| Compound | Space group | Case | Theory | Remark | Result |
|---|---|---|---|---|---|
| 4H-SiC (0001) bearing a single OH on each uppermost Si atom | - | ordered monolayer of the aminosilane C10H12F5NSi (O-H* + R-SiMe2(NMe2) → O-SiMe2R* + HNMe2, R = pentafluorophenyl) | optB88-vdW on rev-vdW-DF2 geometries | this kind of calculation missed its lab check; on the hexagonally stacked one of this polytype's two terraces | surface density that minimises the energy per adsorbed molecule (2.04, 2.44 and 3.05 compared) 2.04 molecules/nm² |
| TiSi | Pnma, orthorhombic | substitutional aluminum impurity at the silicon site, element-rich limits at μ<sub>i</sub> = μ<sub>i</sub>(pure element) or where a vacancy formation energy reaches zero, other compounds neglected | PBEsol on r2SCAN geometries | not checked against measurements | solution energy of Al under Ti-rich conditions, relative to bulk Al -0.63 eV; solution energy of Al under Si-rich conditions, relative to bulk Al 1.08 eV |
| a-InZnO (In:Zn = 5:1) | - | O atom (bonded to 3 In; 3.88 Å from the defect) at an O vacancy (charge +2; the missing O was bonded to 2 In and 2 Zn; nearest metals Zn at 2.3 Å, In at 2.4 Å, In at 2.4 Å, Zn at 2.7 Å and In at 3.8 Å) | HSE06 on r2SCAN geometries | such values missed their lab check; a learned potential made the glass | ¹⁷O NMR quadrupolar coupling parameter C_Q 3.36 MHz |
| LiF(100) | - | reaction Li* + DME(g) → Li(DME)* (DME = 1,2-dimethoxyethane) at a top Li atom (originally bonded to 5 F), cell area 1.18 nm² | RPBE//r2SCAN+rVV10 | not checked against measurements | reaction energy of ligand uptake 0.26 eV |
| CH<sub>2</sub>C(CH)NH(ads) → CH<sub>2</sub>C(CH)N(ads) + H(ads) on Al/Cu-terminated θ-CuAl<sub>2</sub>(101) | - | - | rev-vdW-DF2 | this method missed its lab check; a pose that displaces a surface atom is lower | activation energy from the adsorbed reactant 1.06 eV |
| crystalline silicon (Fd-3m) doped to 1.5×10²¹ cm⁻³ with substitutional titanium (3.12 atomic percent) | - | neutral dopants in a periodic supercell, undoped r2SCAN lattice parameters, without SOC | TASK on r2SCAN geometries | not checked against measurements | mean energy of the Ti d level in the valence band (above the valence band edge) -0.63 eV; bottom of the Ti d level in the valence band (above the valence band edge) -1.44 eV; top of the Ti d level in the valence band (above the valence band edge) -0.13 eV; filling of the Ti d level in the valence band 100 %; share on Ti of the Ti d level in the valence band 34 % |
| a-In–Ga–Zn–O with cation ratio In:Ga:Zn = 2:3:1 | - | O vacancy holding one H (charge 0; as H on metal; the missing O was bonded to 1 In and 2 Ga; nearest metals Ga at 1.8 Å, Ga at 2.0 Å, In at 2.5 Å, In at 2.6 Å and Ga at 3.5 Å) | LAK on r2SCAN geometries | not checked against measurements; a learned potential made the glass; it may ionize in a larger cell; this form is never the stable one in HSE06 | standard deviation σ of the entire In, Ga and H hyperfine pattern in ESR 570.0 mT; RMS field spread σ<sub>B</sub> of the whole In, Ga and H EPR hyperfine pattern about its center of gravity (largest single-nucleus contribution excluded) 47.5 mT; spin PR (fraction of the ~170-atom supercell) 0.044 |
| borosilicate glass with a 4:15 molar ratio of boron to silicon (model composition Si<sub>30</sub>B<sub>8</sub>O<sub>72</sub>) | - | one HF molecule, at one cell's bottleneck, in a ring of 8 Si and 8 O atoms, centred 2.22 Å from the nearest atom of the undisturbed glass, closest contact H to O 1.70 Å | transition-state theory on r2SCAN+rVV10 | not checked against measurements; the glass is a bond-switching model; may hold only below about 10^3 Pa; uncertain by an order of magnitude or more; a real film may be far more permeable | log₁₀ gas permeability in mol·m/(m²·s·Pa), that cell, dilute limit, 25 °C -15.0 |